r2SCAN predicts that the Zn_Cu substitutional defect at the (112) symmetric [11̄0]-tilt grain boundary in θ-CuAl₂ (most stable solute configuration, Γ = 1/0.83 atoms/nm²) has a distance from the Zn solute to the nearest Cu atom of 2.44 angstrom, a distance from the Zn solute to the nearest Al atom of 2.50 angstrom, a q_Bader of the Zn solute of -0.79 e and a V_Voronoi of the Zn solute of 14.7 Å³.